First-principles data

formula  space group  case  functional  remark  result
TiSi2  Fddd  substitutional Cd impurity at the Si site  optB86b-vdW on r²SCAN geometries  not checked against measurements  solution energy (against bulk Cd and bulk Si) 2.20 eV
4H-SiC  -  Mo at an interstitial site, 4H polytype, charge +2, spin 1, about Cs symmetry, nucleus: Si with 4 C at 1.86 to 1.88 Å, 3.97 Å from the atom with the most spin  DD-PBE0 on HSE06 geometries  the ground state is unsure; the isotropic part lacks core polarization  isotropic ²⁹Si hyperfine coupling a 5.53 MHz; axial ²⁹Si hyperfine coupling b (A∥ = a + 2b) 0.17 MHz
monoclinic HfO2  P21/c  substitutional Sn impurity at the Hf site neighboring a substitutional Y impurity at the Hf site, charge +1, spin 1, about C1 symmetry, nucleus: O with 3 Hf at 2.15 to 2.20 Å and 1 O at 2.25 Å, 4.55 Å from the atom with the most spin  r²SCAN on HSE06 geometries  -  quadrupole coupling eQVzz/h of ¹⁷O -8.68 MHz; net spin on the atom (in its Voronoi cell) 0.548 electrons
GaP  -  substitutional As impurity at the Ga site, N↑ − N↓ equivalent to 1 μB at q = +1 and 0 μB at q = 0  HISS  such values missed their lab check  relaxation energy (charge +1, from the geometry of charge 0) 0.19 eV; Huang Rhys factor (charge +1, from the geometry of charge 0) 6.4; effective phonon energy (charge +1, along the +1/0 configuration coordinate) 28 meV; relaxation energy (charge 0, from the geometry of charge +1) 0.20 eV; Huang Rhys factor (charge 0, from the geometry of charge +1) 6.6; effective phonon energy (charge 0, along the +1/0 configuration coordinate) 28 meV